Simulation summary

Ca6Mg3AgAu2 (space group Cmmm, no. 65) | MS0 | D(E) averaged from about 0.4 eV below to about 0.4 eV above E_F: 0.699 states/eV per atom
Y2LiSb4 (space group P-4m2, no. 115) | DFT-r2SCAN | room-temperature resistivity: 24.7 μΩ-cm
InAlS2 (space group Ima2) | DFT (LDA) | calculated bandgap energy: 0.90 eV
Ge3H12GaN (space group R3m, no. 160) | rVV10 | hole effective mass m_h* harmonically averaged over directions: 1.570 mₑ | C11: 15.20 GPa | C12: 9.09 GPa | C13: 7.13 GPa | C33: 21.38 GPa
Ti3MoAl2 (space group P-3m1) | MS-PBEl | average volume per atom: 16.1 A^3/atom
TiNiIn (space group P63/mmc, no. 194) | DFT-PBEsol | in-plane ρλ product: 23.16 10⁻¹⁶ Ω m² | out-of-plane (c-axis) ρλ product: 4.570 10⁻¹⁶ Ω m² | Poisson's ratio from the Hill-averaged bulk and shear moduli: 0.357 | longitudinal wave velocity of the polycrystalline aggregate: 4.933 km/s | polycrystalline transverse sound velocity: 2.327 km/s | Debye temperature (elastic): 314.2 K
Ag3In2Ge (space group P6/mmm, no. 191) | DFT (LDA) | average volume per atom: 20.8 A^3/atom
ZrPdNiGa (space group F-43m, no. 216), at the lattice parameters of ZrPdNiSn | DFT-HSE06 (remark: doubtful: the cells may be in different spin or electronic states, so their differences needn't come from the stated change) | D(E) averaged from about 0.2 eV below to about 0.2 eV above E_F: 0.536 states/eV per atom